Formula	System	Functional	Remark	Result
bare TiN(100) surface	surface Ti atom (bonded to 5 N, and to O of the adsorbate; level with the adsorbate-free surface's top heavy atom; one of 2 alike) beside reacted tBuCOOH (split into C5H9O2 (on Ti) and H (on Ti)), surface coverage 0.86 nm⁻²	PBEsol ΔSCF on r2SCAN+rVV10 geometries	its lab check passed, but had no case like this; its calibration, in a metal, may not carry over; other products may be lower	Fermi-referenced Ti 2p3/2 XPS binding energy calibrated to a single measured peak 455.09 eV
amorphous SiO2 sandwiched between TiN(001) electrodes with 1.7 additional O atoms/nm²	Ti atom (bonded to 5 N at 2.02 to 2.12 Å; 2.2 Å into the electrode from the electrode's outer plane) in a stack	PBEsol ΔSCF on r2SCAN geometries	atoms' shifts narrowly missed their lab check; one small model of the interface	XPS binding energy of Ti 2p3/2 with respect to the Fermi level, calibrated to a single experimental line 455.33 eV; relative Ti 2p binding energy (mean line inside the electrode set to zero) -0.21 eV; Ti 2p core-level shift in the initial-state approximation, referenced to the mean line inside the electrode -0.20 eV; Ti 2p final-state shift (screening part only) relative to the electrode-interior mean -0.01 eV
clean C54 TiSi2(001) surface	surface Ti atom (bonded to 8 Si, and to As of the adsorbate; level with the adsorbate-free surface's top heavy atom) beside intact adsorbed AsH3, surface coverage 0.64 nm⁻²	PBEsol ΔSCF on r2SCAN+rVV10 geometries	its lab check passed, but had no case like this; the thin slab distorts; the surface is metastable, as it has a lower form; its calibration, in a metal, may not carry over; at best metastable, as a reacted form is lower	Fermi-referenced Ti 2p3/2 XPS binding energy calibrated to a single measured peak 453.71 eV
MIM structure with a monoclinic HfO2(001) dielectric and TiN(111) electrodes	Ti atom (bonded to 1 O at 2.00 Å and 3 N at 2.01 to 2.09 Å; in the electrode's outer plane) in a stack	PBEsol ΔSCF on r2SCAN geometries	atoms' shifts narrowly missed their lab check; one small model of the interface	XPS binding energy of Ti 2p3/2 with respect to the Fermi level, calibrated to a single experimental line 454.96 eV; relative Ti 2p binding energy (mean line inside the electrode set to zero) -0.68 eV; Ti 2p core-level shift in the initial-state approximation, referenced to the mean line inside the electrode -0.68 eV; Ti 2p final-state shift (screening part only) relative to the electrode-interior mean 0.00 eV
hydroxylated (001) surface of anatase TiO2 with 4.7 terminal OH groups per nm²	Ti atom (in C9H21O6Ti; bonded to 3 O, and to 2 O of the surface) of the adsorbed product of the step O-Ti(OiPr)3* + O3 → O-Ti(OiPr)2(OCMe2-OOOH)* (earlier: Ti(OiPr)4 binds at O-H and loses OiPr as iPrOH), surface coverage 0.78 nm⁻²	HSE06 ΔSCF on r2SCAN+rVV10 geometries	its lab check passed, but had no case like this; the real surface's full reconstruction is left out; its calibration, in a metal, may not carry over; the product may have lower forms; less sure for a transition metal in a compound	Ti 2p3/2 binding energy (referenced to the vacuum level of the adsorbate-free surface, calibrated to one measured line) 462.88 eV